DFT results

formula	case	theory	remark	result
a-In-Zn-O (cation ratio In:Zn = 1:3)	O atom (bonded to 4 Zn at 1.88 to 1.98 Å), quenched, defect-free, sample ID 6	r²SCAN with semicore states	such values missed their lab check; a learned potential made the glass	¹⁷O C_Q 1.09 MHz
amorphous indium gallium zinc oxide with an atomic ratio of In:Ga:Zn = 3:2:1	O atom (of a hydroxyl; neighbours Ga at 2.04 Å (which has 5 O), In at 2.22 Å (6 O), In at 2.41 Å (6 O); H at 0.972 Å; 0.97 Å from the defect) at interstitial H (charge +1; as a hydroxyl; nearest metals Ga at 2.5 Å, In at 2.6 Å, In at 2.8 Å, In at 3.1 Å and In at 3.3 Å)	HSE06 on r²SCAN geometries	such values missed their lab check; a learned potential made the glass	¹⁷O C_Q -6.63 MHz; η (EFG) 0.54
a-In-Zn-O (cation ratio In:Zn = 2:1)	O atom (bonded to 2 In and 1 Zn; to 3 In and 1 Zn without the defect; 1.77 Å from the defect) at interstitial H (charge +1; as a hydroxyl; nearest metals Zn at 2.4 Å, In at 2.6 Å, In at 2.7 Å, In at 2.7 Å and Zn at 3.0 Å)	DFT-r2SCAN	such values missed their lab check; a learned potential made the glass; includes a lasting rearrangement of the glass	¹⁷O C_Q 4.12 MHz; η (EFG) 0.17
amorphous indium gallium zinc oxide with an atomic ratio of In:Ga:Zn = 1:4:1	O atom (bonded to 1 Ga and 2 Zn; 2.75 Å from the defect) at an O vacancy with one H 3.1 Å away (charge -1; as H on metal; the missing O was bonded to 3 Ga; the metals nearest to the vacant site are Ga at 1.6 Å, Ga at 2.3 Å, Ga at 2.6 Å, Ga at 3.0 Å and Zn at 3.2 Å)	LAK on r²SCAN geometries	such values missed their lab check; a learned potential made the glass; it may ionize in a larger cell; metals trap two of the electrons, and in HSE06 such forms are almost never as stable as charge +1; includes a lasting rearrangement of the glass	¹⁷O C_Q 3.82 MHz